r2SCAN on r2SCAN+rVV10 geometries run on clean RuAl(110) surface, Cl atom (in Cl3Nb; bonded to Nb; Cl-Nb 2.33 Å) of reacted NbCl5 (split into Cl3Nb (on Al and Ru) and 2 × Cl (on Al and Ru)), adsorption density 1.00 nm⁻² (remark: other products may be lower) finished: Bader atomic charge q(Cl) in the electronic ground state = -0.58 e, net Bader charge of the core-ionized chlorine atom, core-hole charge included = -0.01 e, extra electrons in the adsorbate's Bader volumes with the core hole relative to the ground state (overestimate of charge transfer) = 0.71
r2SCAN on r2SCAN+rVV10 geometries run on silicon (100) surface in the 2×1 reconstruction with one chlorine atom bonded to each dimer atom, surface Cl atom (bonded to Ga of the adsorbate; 3.0 Å above the adsorbate-free surface's top heavy atom) beside reacted GaEt3 (split into C4H10ClGa (with Cl from the slab, with no bond to the surface) and C2H5 (on Si)), adsorption density 0.85 nm⁻² (remark: other products may be lower) finished: Bader atomic charge q(Cl) in the electronic ground state = -0.64 e, net Bader charge of the core-ionized chlorine atom, core-hole charge included = 0.09 e
r2SCAN on r2SCAN+rVV10 geometries run on amorphous SiO2 with 4.1 Si-CH3 groups/nm², Cl atom (in BCl2; bonded to B; one of 2 alike) of reacted BCl3 (split into CH3BCl2 (with CH3 from the slab, with no bond to the surface) and Cl (on Si)), adsorption density 0.69 nm⁻² (remark: one small patch, and a learned potential made the glass; other products may be lower) finished: Bader atomic charge q(Cl) in the electronic ground state = -0.71 e, net Bader charge of the core-ionized chlorine atom, core-hole charge included = 0.06 e, extra electrons in the adsorbate's Bader volumes with the core hole relative to the ground state (overestimate of charge transfer) = 0.21, highest minus lowest initial-state Cl 2p3/2 core-level shift (CLS) among like atoms = 0.05 eV
r2SCAN run on hexagonal tantalum mononitride (space group P-62m), Cl_i center, energetically most favorable site, Cl dislodges N and takes its place, 5 Ta and 3 N around Cl, host N moved off regular sites finished: Cl Bader charge = -0.91 e, V_Bader(Cl) = 14.0 Å3